Tl$_{4}$I$_{3}$Cl (space group Cm, #8) by r2SCAN+rVV10 => volume 36.5 A^3/atom
CaSiO2S (space group P4mm) by AM05 => volume 13.3 A^3/atom